First-principles data

Cs2TeSe3 (space group P21/c), (001) surface; r2SCAN+rVV10; surface energy σ: 0.2 J/m2
rock-salt LuBi (space group Fm-3m); r2SCAN with spin-orbit coupling; r2SCAN+SOC band gap: 0.00 eV
lithium magnesium cadmium phosphide (Li2MgCdP2) (space group I-42d, No. 122), temperature: 300; r2SCAN; lattice thermal conductivity along [001] at 300 K obtained by solving the BTE with r2SCAN force constants: 2.92 W/m·K
scandium indium oxide (Sc2InO) (space group Cmcm, No. 63), (131) face; r2SCAN; work function: 3.9 eV
Ti2ZnIn intermetallic (space group P4/mmm, No. 123), (211) face; PBEsol; surface energy σ: 1.8 J/m2
cesium magnesium tin telluride (Cs2MgSnTe4) (space group I-42m, No. 121); derived from AMSET without the carriers' screening of phonons (r2SCAN's bands fitted to HSE06's, with spin-orbit coupling), and from the phonons' Boltzmann equation (r2SCAN); peak p-type ZT at 900 K with the lattice thermal conductivity scaled from 300 K: 0.75
Heusler Co2VAl; r2SCAN; formation energy: -0.4 eV atom⁻¹
niobium platinum germanide (NbPtGe) (space group Pnma, No. 62); r2SCAN; energy width of the hyperbolic regime: 0.00 eV; C* value in CIELAB colour space: 2; lightness in CIE L*a*b* colour space: 77; a*: 0.00; yellowness (b*): 2; smallest eigenvalue of the plasma frequency tensor: 2.62 eV
titanium tantalum nitride (Ti4TaN4) (space group I4/m, No. 87); r2SCAN; total magnetic moment per atom: 0.0 μB/atom
magnesium telluromolybdate (MgMoTeO6) (space group P21212, No. 18); HSE06; theoretical Eg: 4.2 eV
Sc3GeSe2 (space group Immm, No. 71); r2SCAN; ρ(300 K) for 8 nm × 8 nm wire (r2SCAN, SOC-corrected where applicable): 30.0 μΩ·cm; τ_Drude (300 K, r2SCAN, SOC-corrected where applicable): 16.0 fs; r2SCAN Ziman electron-phonon resistivity at 77 K, SOC-corrected where applicable: 2.28 μΩ·cm; unscreened plasma frequency ωp from the r²SCAN functional: 3.95 eV; relative increase in electron-phonon resistivity with temperature at 300 K in r²SCAN (spin-orbit correction included, if any): 0.379 % per K; resistivity along the most resistive direction divided by that along the least resistive (r²SCAN, any spin-orbit correction included): 1.22
potassium dysprosium copper oxide (KDyCu6O8) (space group Pm-3, No. 200); r2SCAN+U; B0: 158 GPa